Computed values

Within HSE06 on r²SCAN+rVV10 geometries, a free-standing (100) film of 6 cation layers cut from cubic (fluorite, Fm-3m) CeO2 (at +2% biaxial strain, bare) (remark: not checked against measurements; the k-mesh can miss a band edge) is found to have an average bulk-based EA of the two surfaces of 4.83 eV.